Calculated properties

| Crystal | Case | Functional | Remark | 0 K thermochemical limit for the reaction [eV] |
|---|---|---|---|---|
| gas-phase reaction e + C₂F₃I → CF₂⁺ + CFI + 2e | parent molecule: trifluoroiodoethylene | B2GP-PLYP-D3(BJ)//ωB97X-D3(BJ) | this method's mean absolute error is over its lab check's limit | 15.08 |